Calculated properties

F-terminated monoclinic HfO$_2$(001) (7.6 bridging F/nm²), surface Hf atom (bonded to 4 O and 2 F, and to N of the adsorbate; 1.0 Å below the adsorbate-free surface's top heavy atom) beside intact adsorbed N2H4, 0.95 nm⁻² coverage; r2SCAN+rVV10 (remark: one of several forms of this termination; the surface is metastable, as it has a lower form); length of the shortest hafnium–oxygen bond 1.94 Å; largest bonded Hf–O distance 2.23 Å; length of the shortest hafnium–fluorine bond 2.09 Å; largest bonded Hf–F distance 2.16 Å; distance from surface Hf to the bonded N atom of the adsorbate 2.41 Å